Simulation summary

## amorphous SiO₂ surface with an OH density of 4.1 nm⁻², MoO2Cl2 adsorbed on a full inhibitor layer of ethanol (bound by EtOH + OH* → C2H5O* + H2O; 3.4 per nm²), 1.45 nm² periodic slab model
transition-state theory on optB88-vdW//r2SCAN+rVV10 results
remark: not checked against measurements; one patch of a glass that a learned potential made; the slab has a lower form; with estimated vibrations
log10 of the rate constant of molecular desorption in s⁻¹ (250 °C): 10.9
log10 of the rate constant of molecular desorption in s⁻¹ (400 °C): 12.2
log10 of the rate constant of molecular desorption in s⁻¹ (550 °C): 12.9